Calculated properties

tetragonal ordered Al0.25In0.75Te (space group I422, no. 97) by DFT (LDA) (remark: doubtful: the cell and its end members may not have kept one structure) -> energy of mixing ΔE_mix (reference states: InTe and AlTe, both in space group I4/mcm) 85.64 meV per atom
tetragonal ordered Al0.75In0.25Te (space group I-42m, no. 121) by LAK (remark: doubtful: it includes the strain energy of another functional's geometry) -> energy of mixing ΔE_mix (reference states: InTe and AlTe, both in space group I4/mcm) 125.7 meV per atom